{"compound": "Y5NiCu4", "space_group": "P4/mmm", "method": "DFT-r2SCAN", "reflectance at 450 nm [%]": 35, "reflectance at 550 nm [%]": 39, "reflectance at 633 nm [%]": 48, "reflectance at 650 nm [%]": 51}